Calculated properties

Re on Sn's site in rutile SnO2 (space group P42/mnm) (net spin 1 μB at charge +2 and 2 μB at charge +1) was studied in HSE06 hybrid DFT (remark: such barriers missed their lab check, and real ones can be far lower), where its Eb,n (classical, CC diagram, q = +2 before capture) equals 0.02 eV, its Marcus barrier height for electron trapping at the defect with charge +2 equals 0.02 eV, its classical barrier for hole capture at charge state +1 (configuration-coordinate diagram) equals 0.25 eV and its Marcus barrier for hole capture in charge state +1 equals 0.27 eV.